Simulation summary

Calculations on BaSb (P-6m2, No. 187) with SG4 yield a volume of 41.3 Å³ per atom.
With SevenNet-0+D3(BJ) (machine-learned potential), we obtain for Al2Au2Se3Te (C2, No. 5) (remark: doubtful: it relaxed to a cell whose proportions differ from the given one's by over 8%; without LO-TO splitting) a highest zone-center phonon of 351 cm⁻¹.
With hybrid DFT (HSE06), we obtain for AlAgMg2Ba (I4mm, No. 107) a lowest optical phonon at the zone centre (negative if imaginary) of 76.64 cm⁻¹.
Calculations on CuMo3 (Cmmm, No. 65) with DFT (r2SCAN) (remark: without LO-TO splitting) yield a highest zone-center phonon of 266 cm⁻¹.
With PBEsol+DMFT, we obtain for HfPdPb (F-43m) a largest lasting moment of a d shell in the paramagnet of 0.020 μB and a largest instantaneous moment of a d shell of 0.802 μB.
With TM, we obtain for NbTi2SiC4 (P3m1) (remark: doubtful: it includes the strain energy of another functional's geometry) a formation energy of -0.08 eV per atom.
With PET-OMat-S+D3(BJ) (machine-learned potential), we obtain for LiCsSe (P4/nmm, No. 129) a bulk modulus of 21 GPa.
With MS0, we obtain for SnMgBa (P4/nmm, No. 129) a volume of 33.1 Å³ per atom.
With HSE03, we obtain for ZnAgCu2 (P4/mmm, No. 123) a volume of 14.0 Å³ per atom.
Calculations on In5GaN6 (P2/m) with hybrid DFT (HSE06) yield a calculated smallest direct gap of 1.313 eV.
With MACE-MPA-0 (machine-learned potential), we obtain for YAgSe2 (C2/m) a bulk modulus of 37 GPa.
With vdW-DF2, we obtain for CuPd2Mg3 (P4/mmm, No. 123) a formation energy of -0.60 eV per atom.
Calculations on CaY2Cu (P4/mmm) with SCAN yield a volume of 28.9 Å³ per atom.
Calculations on CuMg4Si (I422, No. 97) with N12 yield a volume of 17.7 Å³ per atom.
Calculations on MoSiC2 (Pmn2_1, No. 31) with DFT-PBEsol yield a density of states within about 0.2 eV of the Fermi level of 0.571 states/eV per atom.
Calculations on Pd3Cu2Ge (Cmmm) (-3% uniaxial strain along [010]) with DFT (r2SCAN) yield a lattice constant a of 4.055 Å, a lattice constant b of 11.45 Å, a lattice constant c of 3.518 Å, a density of 10.55 g/cm³, a mean distance to the nearest neighbour of 2.581 Å and a shortest distance from Ge to its first shell of neighbours of 2.563 Å.
With LDA (VWN), we obtain for Ti2CuGe (P4/mmm) (+1% biaxial strain in the (001) plane, other dimensions held) a calculated band gap of 0.00 eV.
With MS-PBEl, we obtain for Al3ZnY3Si2 (P-62m, No. 189) a formation energy of -0.60 eV per atom.
With DFT (r2SCAN), we obtain for WBaAs3 (C2/m, No. 12) a formation energy of -0.36 eV per atom.
With hybrid DFT (HSE06), we obtain for ScInGaAl (Pmmm) a volume of 19.0 Å³ per atom.
With DFT-PBEsol, we obtain for CsRbCa2AsSb (P4mm) an electron effective mass of 0.22 electron masses.
Calculations on In2ZnCu3Hf3Mg3 (Imm2, No. 44) with DFT-PBEsol yield a formation energy of -0.09 eV per atom.
With MS2, we obtain for In4As3Bi (P-43m, No. 215) a calculated band gap of 0.00 eV.
Calculations on Cu3Ti (Pm-3m, No. 221) with DFT (r2SCAN) yield a magnetic moment of 0.40 μB per atom.
Calculations on NiPdAg3 (P2/m, No. 10) (under an applied pressure of 8 GPa) with DFT (LDA) yield a density of states within about 0.2 eV of the Fermi level of 0.542 states/eV per atom.
Calculations on Mg2SnPbS2Se2 (Cm) (+1% uniaxial strain along [001]) with DFT (r2SCAN) yield a longest distance from Pb to its first shell of neighbours of 3.257 Å and a mean transverse strain of -0.271 %.
With r2SCAN+rVV10+SOC, we obtain for HfAg4Te3S (Cm, No. 8) a formation energy of -0.39 eV per atom.
Calculations on K3Ag3P2 (R-3m) with DFT-PBEsol yield an electron effective mass of 0.28 electron masses.
Calculations on SnGeSi (Cm, No. 8) with GFN1-xTB (tight binding) yield a highest zone-centre vibration of the computed cell of 443.1 cm⁻¹ and an energy of mixing from Ge2Si and Sn2Si in the Imma structure of -145.3 meV/atom.
With evGW0@r2SCAN, we obtain for BeTe (P42/mnm) a median energy of the optical transitions of 6.481 eV.
Calculations on zincblende MgSe with hybrid DFT (HSE06) (remark: doubtful: it includes the strain energy of another functional's geometry) yield an energy relative to the NiAs type structure of -19.08 meV/atom.
With DD-RSH-CAM, we obtain for AgScBaSe3 (Cmcm, No. 63) a calculated smallest direct gap of 2.437 eV.